| Crystal | Symmetry | Case | Theory | Result |
|---|---|---|---|---|
| delafossite copper aluminum dioxide | R-3m, #166 | - | PBE | shear modulus (VRH average) 78.90 GPa; Young's modulus (Voigt–Reuss–Hill average) 204.6 GPa; C11 283.8 GPa; C12 72.97 GPa; C13 82.06 GPa |
| Ca2GaTaO6 | I4/m | on the lattice of Sr2GaTaO6 | PBEsol | lowest zone-centre optic mode frequency (negative when imaginary) -127.6 1/cm; average high-frequency dielectric constant 4.613; direction-averaged n(0) 2.148; birefringence (ne − no) 0.028 |